Calculated properties

formula & case & theory & remark & result \\
\hline
β-silicon nitride & oxygen–magnesium defect pair (Oᵢ–Mg_Si), charge -2, atom: O with 1 N at 1.51 Å and 1 Mg at 2.04 Å, part of the defect & HSE06 ΔSCF on r2SCAN geometries & such values missed their lab check & O 1s core-level binding energy shift relative to substitutional O on the N site in charge state +1 -4.77 eV \\
clean (100)-oriented TiN surface & reaction [C5H7O2]* + Zr(NMe2)4 → NMe2* + [C5H7O2]Zr(NMe2)3* (Zr(NMe2)4 = tetrakis(dimethylamido)zirconium) at a full inhibitor layer of acetylacetone (enol) (bound by Hacac → C5H7O2* + ½ H2; 3.4 per nm²), in-plane cell area 1.78 nm² & optB88-vdW//r2SCAN+rVV10 & not checked against measurements; from a constrained structure, not a true saddle; its electronic state is in doubt & activation barrier relative to the adsorbed state 4.15 eV \\
a-InGaZnO₄ at a low density of 5.24 g/cm³ & O atom (bonded to 2 In and 1 Zn; 3.68 Å from the defect) at an O vacancy holding two H (charge 0; as two H on metals; the missing O was bonded to 2 Ga and 2 Zn; nearest metals Ga at 1.8 Å, Zn at 2.1 Å, Ga at 2.7 Å, Zn at 2.7 Å and Zn at 3.6 Å) & r²SCAN & such values missed their lab check; a learned potential made the glass; includes a lasting rearrangement of the glass & C_Q(¹⁷O) 3.53 MHz; quadrupolar asymmetry 0.48 \\
ZnF₂(110) with an extra ZnF₂ formula unit & reaction Zn* + 2 F* + 2 HCl(g) → ZnCl2(g) + 2 HF(g) at the added Zn atom (originally bonded to 5 F), 1.65 nm² slab cell & RPBE//r2SCAN+rVV10 & r2SCAN+rVV10 missed its lab check on which materials etch & ΔE_rxn per atom removed (overall reaction) -0.50 eV \\
Y-doped tetragonal (P42/nmc) Hf₀.₅Zr₀.₅O₂ with Y on 6.25% of cation sites and compensating vacancies on 1.56% of O sites & -2% biaxial strain relative to the polar phase's (001) plane, lowest-energy orientation for this phase, one Hf₁₅Zr₁₅Y₂O₆₃ SQS cell & r2SCAN+rVV10 & - & CN_eff(Y) 7.8; mean bond distance of Y to its bonded neighbours 2.303 Å; CN_eff(Hf) 6.6; mean bond distance of Hf to its bonded neighbours 2.126 Å; CN_eff(Zr) 7.0; mean bond distance of Zr to its bonded neighbours 2.155 Å \\
Mn on the Si site at the (110) twin boundary in MnP-type NiSi & areal solute density 2.94 atoms/nm² & r2SCAN + Landauer transport & this method missed its lab check on pure metals' clean boundaries; what a magnetic solute adds depends strongly on the functional; may not be converged & specific resistance of the spin-up channel 3.23 fΩ m²; spin-down channel area-specific resistance 3.37 fΩ m² \\
amorphous mixed oxide of indium, gallium and zinc in the atomic proportions 2:2:1 & O atom (bonded to 2 Ga and 2 Zn; 2.52 Å from the defect) at interstitial H (charge -1; as H on metal; nearest metals Ga at 1.7 Å, Zn at 1.8 Å, Zn at 2.7 Å, Ga at 3.0 Å and Ga at 3.1 Å) & LAK on r2SCAN geometries & such values missed their lab check; a learned potential made the glass; usually not the lowest form at this charge & C_Q(¹⁷O) -2.83 MHz \\
the gas-phase reaction AsPh3 → AsPh2 + Ph & - & a collision-limit estimate on CCSD(T)//PBE0-D3(BJ) & not checked against measurements & upper bound on log10(k∞/s⁻¹) at 200 °C -13.9; upper bound on log10(k∞/s⁻¹) at 300 °C -7.9; upper bound on log10(k∞/s⁻¹) at 400 °C -3.6 \\
the gas-phase reaction Si(tBu)(NMe2)3 → Si(NMe2)3 + tBu & - & PBE0-D3(BJ) & - & reaction enthalpy for bond cleavage at 298 K 305.9 kJ/mol; reaction entropy at 298 K and 1 bar 229 J/(mol K) \\
clean GaP (110) & reaction Be (adatom) + Ga (top layer) → Be (top layer) + Ga (adatom) (an adatom's exchange into the top layer), in-plane supercell area 1.25 nm² & ωB97M-V//r2SCAN+rVV10 & not checked against measurements & energy barrier measured from an intermediate 0.56 eV; reverse barrier from an intermediate 1.72 eV \\
Fe-doped 2H-WSe₂ monolayer (free-standing) with Fe replacing W and a neighbouring adsorbed H atom & - & rev-vdW-DF2 & the same atoms are lower as another defect; such values missed their lab check & double acceptor level (-/2-) above Ev 2.74 eV; double acceptor level (-/2-) below Ec -1.14 eV; ε(-1/-2) − E_vac -2.58 eV \\
elementary step MoOBr* + * → MoBr* + O* on tetragonal MoSi₂(112) with Si termination & - & r2SCAN+rVV10//rev-vdW-DF2 & this method puts whole depositions too far uphill & surface reaction energy ΔE, each adsorbate in its own cell 0.00 eV \\
*CH₂CHCHO + *O → *CHCHCHO + *OH on Cu(111) & - & RPBE//rev-vdW-DF2 & not checked against measurements & surface reaction energy ΔE, each adsorbate in its own cell -0.19 eV \\
α-cristobalite SiO2(101) with 4.9 single silanols per nm² & surface O atom (bonded to Si, and to Hf of the adsorbate; 0.3 Å below the adsorbate-free surface's top heavy atom) beside the adsorbed product of the step O-H* + Hf(OMe)4 → O-Hf(OMe)3* + MeOH, coverage 0.61 per nm² & r2SCAN on r2SCAN+rVV10 geometries & the product may have lower forms & initial-state Bader charge of O (no core hole) -1.46 e; Q_Bader of O (final state, incl. core-hole charge) -0.83 e \\
SiH₄ on Si-terminated tetragonal WSi₂(112) & - & r2SCAN+rVV10//rev-vdW-DF2 & the same calculation in rev-vdW-DF2 missed its lab check & ΔE_ads (negative for stable adsorption) -0.23 eV \\
a-InZnO (In:Zn = 1:3) & O atom (neighbours Zn at 1.97 Å (which has 5 O), Zn at 1.98 Å (4 O), Zn at 2.02 Å (5 O), In at 2.21 Å (6 O)), defect-free quenched configuration #1, spectral broadening 1 eV, measured ZnO peak used as the energy calibration standard & LAK with a full core hole on r2SCAN geometries & such values missed their lab check; a learned potential made the glass & photon energy of the 5th of 5 absorption maxima at the oxygen K edge 544.2 eV \\